Calculated properties

formula & system & method & remark & reverse reaction barrier with respect to separately adsorbed products [eV] \\
\hline
the reaction CH3CH2I* → CH2CH2I* + H* on Rh(111) precovered with 3.0 PF3 per nm² & 1.01 nm² cell & rev-vdW-DF2 & this method missed its lab check on clean surfaces' barriers; an adsorbed state may be short-lived; further bonds break past the saddle & 0.51 \\
reaction Si2H6* → SiH3SiH2* + H* on Ni/Si-terminated NiSi(111) with 1.9 dmap (1-dimethylamino-2-propoxide) per nm² preadsorbed & 1.54 nm² cell, dmap: 1-dimethylamino-2-propoxide & rev-vdW-DF2 & this method missed its lab check on clean surfaces' barriers; the layer rearranges into a lower form than its reference; the layer has a lower arrangement that the search missed; the surface itself rearranges & 1.10 \\